Computed values

[DD-r2SCANH] C₂I₄O₂Pt₂ (C2/c), at 2 GPa: calculated smallest direct gap = 2.751 eV
[mTASK] Zn₂Pb₂SSe₃ (P3m1): hole mass (harmonic mean over directions) = 0.622 m_e